DFT results

When Pd substituting for Mo in amorphous MoN (mean over sites) is calculated with PBEsol on r2SCAN geometries (remark: not checked against measurements; a learned potential made the glass; sites were chosen for an easy hop of the host's atom), the barrier to jump into a neighbouring Mo vacancy is 0.30 eV.